DFT results

Q: What does r²SCAN give for L10 PtPd (remark: doubtful: it includes the strain energy of another functional's geometry)?
A: The mixing energy relative to Pd and Pt in the Fm-3m structure is -37.65 meV per atom.